First-principles data

Compound & Symmetry & Theory & Onset of direct absorption at 1 per μm [eV] & Theoretical onset above band gap [eV] & Onset of direct absorption at 10 per μm [eV] & Direct absorption at 589 nm [per μm] & Efficiency of an ideal solar cell 0.5 μm thick by direct absorption [%] \\
\hline
trigonal Ge₂S₁₄Y₆Zn & P3, no. 143 & r2SCAN shifted to the HSE06 gap & 3.24 & 0.20 & 3.80 & 0.00 & 2.7 \\
tetragonal C₁₀H₄Cl₈N₂Zn & P4₂nm, no. 102 & r2SCAN+rVV10 shifted to the HSE06 gap & 4.41 & 0.02 & 4.66 & 0.00 & 0.0 \\